Computed values

Task: estimate the PBE0-D3(BJ)//ωB97X-D3(BJ) result for the gas-phase ion-pair formation e⁻ + 1,3-C4H6 → CH2CHCCH2⁺ + H⁻ + e⁻ (parent molecule: 1,3-butadiene) (remark: not checked against measurements).
Answer: thermochemical threshold at 0 K 11.04 eV